DFT results

r2SCAN run on TaRhP in P-62m finished: ΔEf = -0.84 eV atom⁻¹
r2SCAN run on Sc2RuGa in P4/mmm finished: ΔEf = -0.66 eV atom⁻¹
r2SCAN run on Sc4Pt3Cu in R-3m finished: ΔEf = -1.08 eV atom⁻¹
r2SCAN run on Mg2MnAl3S8 in R-3m finished: ΔEf = -1.30 eV atom⁻¹
r2SCAN+U run on RbUV2O8 in P-3m1 finished: ΔEf = -2.73 eV atom⁻¹
r2SCAN run on Ba8Nb7O24 in P3m1 finished: ΔEf = -3.14 eV atom⁻¹
r2SCAN run on LaTaRh2Sb2 in Pmn21 finished: ΔEf = -0.85 eV atom⁻¹
r2SCAN run on Nb2Rh3Ir3 in Pmmm finished: ΔEf = -0.63 eV atom⁻¹
r2SCAN+rVV10 run on Li2PbCeBr8 in P-1 finished: ΔEf = -1.53 eV atom⁻¹
r2SCAN run on Y3AsSe2 in P-3m1 finished: ΔEf = -1.99 eV atom⁻¹
r2SCAN run on Ca6Pd2Si in P-62m finished: ΔEf = -0.47 eV atom⁻¹
r2SCAN+rVV10 run on CsNdCdTe3 in Cmcm finished: ΔEf = -1.32 eV atom⁻¹
r2SCAN run on Zr2NbCu in P4/mmm finished: ΔEf = -0.01 eV atom⁻¹
r2SCAN run on LiPaPN in P4/nmm finished: ΔEf = -1.51 eV atom⁻¹
r2SCAN run on RhInSn in F-43m finished: ΔEf = -0.41 eV atom⁻¹
r2SCAN+rVV10 run on K4Pu3ZrS8 in R-3m finished: ΔEf = -1.91 eV atom⁻¹
r2SCAN run on Sr2AgNpS5 in Cmc21 finished: ΔEf = -1.70 eV atom⁻¹
r2SCAN run on Ca2RuSi2 in C2/m finished: ΔEf = -0.62 eV atom⁻¹
r2SCAN run on Mn3Si in Pmm2 finished: ΔEf = -0.16 eV atom⁻¹; vs observed: Mn3Si (Fm-3m): formation enthalpy = -103 kJ/mol (298 K)
r2SCAN+rVV10 run on Rb4Nd3SmSe8 in R-3m finished: ΔEf = -2.03 eV atom⁻¹
r2SCAN run on Pt3Au5 in Cmmm finished: ΔEf = 0.05 eV atom⁻¹
r2SCAN run on TiV5W4 in P4/mmm finished: ΔEf = -0.04 eV atom⁻¹
r2SCAN+rVV10 run on La3PI3 in I4132 finished: ΔEf = -1.71 eV atom⁻¹
r2SCAN run on Ac2UAs2N2 in C2/m finished: ΔEf = -1.67 eV atom⁻¹